First-principles data

hybrid DFT (HSE06) predicts that AlCdAgTe$_{3}$ (C222) has a calculated min. direct gap of 1.59 eV, a density of 5.41 g/cm³ and an energy relative to the most stable decomposition products of 16 meV/atom. hybrid DFT (HSE06) predicts that ZrSeS$_{2}$ (P2$_{1}$/m) has a calculated min. direct gap of 1.34 eV.